## PbSn4S5 in I4, neutral Sn-on-S antisite (next to 1 Pb and 5 Sn), 30-atom cell, from the pure elements
HSE06 results
remark: doubtful: it includes the strain energy of another functional's geometry
formation energy: 1.85 eV

## IrRuO4 in P21/c
r2SCAN results
ΔE_f: -1.02 eV per atom

## GaIn4As5 in I4/m, No. 87
r2SCAN results
density of electronic states g(E) within roughly 0.4 eV on either side of the Fermi level: 0.482 states/eV per atom

## ScAgTe2 in P-421m, (001) surface, 9.1 Å film
HISS+SOC results
calculated electronic band gap: 2.10 eV

## B1 gallium nitride(110) slab, 7.5-Å-thick slab
EV93 results
workfunction: 4.06 eV
expt.: GaN (P63mc): work function 4.1 eV

## BaSr3Ca4Sn4 in Pm
AM05 results
remark: doubtful: it includes the strain energy of another functional's geometry
ΔE_mix vs. Pnma BaCaSn and Pnma SrCaSn: 2.158 meV/atom

## Al3BAs3P in Cm
PET-MAD-S 1.6 (machine-learned potential) results
G_VRH: 54.49 GPa
modulus of elasticity (Hill average): 133.5 GPa
max. Γ phonon freq. (computed cell): 627.2 cm-1
ΔE_mix vs. Cm Al3BAs4 and Cm Al3BP4: -10.22 meV/atom
Poisson's ratio (Hill): 0.225
H_V (empirical estimate): 8.227 GPa

## ScSrSb in P4/nmm, No. 129, neutral native Sr interstitial, 24 atoms per supercell
optB86b-vdW results
density of electronic states g(E) within roughly 0.4 eV on either side of the Fermi level: 1.129 states/eV per atom